formula  symmetry  system  method  remark  result
Tl3VO4  Imm2  +1.5% uniaxial strain along [100], other dimensions held  HSE06  -  calculated band gap 3.40 eV
PdNiSi₂  #123  -  LDA  doubtful: it includes the strain energy of another functional's geometry  energy of formation -0.35 eV per atom